Formula & Symmetry & Case & Functional & Remark & Result \\
\hline
SnRh & P6$_3$/mmc, hexagonal & - & DFT (LDA) & - & density of states within about 0.2 eV of the Fermi level 0.384 states/eV per atom; mean Fermi velocity 7.758 10⁵ m/s \\
Mo$_2$Ti & - & (110) film, t ≈ 11 Å, outermost Ti atoms replaced with Al & optB88-vdW & - & density of states within about 0.2 eV of the Fermi level 0.865 states/eV per atom \\
InAu$_2$Y & P6$_3$/mmc, hexagonal & (10$\bar{1}$0)-oriented surface, d$_{slab}$ = 12.2 Å & SOGGA & doubtful & density of states within about 0.2 eV of the Fermi level 0.558 states/eV per atom \\
NiIrSrSb$_2$ & P4/nmm, tetragonal & (100)-oriented surface, d$_{slab}$ = 13.6 Å & HISS & - & density of states within about 0.2 eV of the Fermi level 0.448 states/eV per atom \\
ZnPdSrGe$_2$ & I$\bar{4}$m2, tetragonal & (100)-oriented surface, d$_{slab}$ = 6.4 Å & DFT (LDA) & doubtful & density of states within about 0.2 eV of the Fermi level 0.511 states/eV per atom \\
UAu2Al2 & Cmme & - & DFT (LDA) & not the ground state & density of states within about 0.2 eV of the Fermi level 2.311 states/eV per atom; spin polarisation near the Fermi level 77.83 %; largest spin moment on one atom 2.063 μB \\
IrRuCaSi$_2$ & I$\bar{4}$m2, tetragonal & (100)-oriented surface, d$_{slab}$ = 8.2 Å & DFT (r2SCAN) & - & density of states within about 0.2 eV of the Fermi level 0.517 states/eV per atom \\
CuPdTiHf & P4mm, tetragonal & (110)-oriented surface, d$_{slab}$ = 9.1 Å & hybrid DFT (HSE06) & - & density of states within about 0.2 eV of the Fermi level 0.505 states/eV per atom \\
Fe5Si & P4/mmm & (110) surface, 7.9 Å film & hybrid DFT (HSE06) & - & density of states within about 0.2 eV of the Fermi level 0.269 states/eV per atom; spin polarisation near the Fermi level -14.49 %; largest spin moment on one atom 3.236 μB \\
Ga$_2$Mn$_2$Si & P$\bar{3}$m1, trigonal & - & DFT (r2SCAN) & - & density of states within about 0.2 eV of the Fermi level 0.469 states/eV per atom; spin polarisation near the Fermi level -42.79 %; largest spin moment on one atom 2.584 μB \\
CuHfSiAs & P4/nmm, tetragonal & - & optB86b-vdW & - & density of states within about 0.2 eV of the Fermi level 0.178 states/eV per atom \\
Ti3Ga & Pm-3m & - & r²SCAN+SOC & - & density of states within about 0.2 eV of the Fermi level 0.944 states/eV per atom \\